Task: estimate the PBEsol ΔSCF on r2SCAN+rVV10 geometries result for a C atom (in C16H41HfN4; bonded to 2 H, N and C; C-N 1.45 Å, C-C 1.52 Å; one of 5 alike) of reacted Hf(NEt2)4 (turned into C16H41HfN4 (with H from the slab, on O)) on OH-terminated amorphous SiO2 (4.1 OH nm⁻²) (at a coverage of 0.34/nm²) (remark: not checked against measurements; one small patch, and a learned potential made the glass; the surface is metastable, as it has a lower form; other products may be lower).
Answer: core-level C 1s binding-energy shift (relative to C bonded to 2 H, N and C in gaseous Hf(NEt2)4) 0.03 eV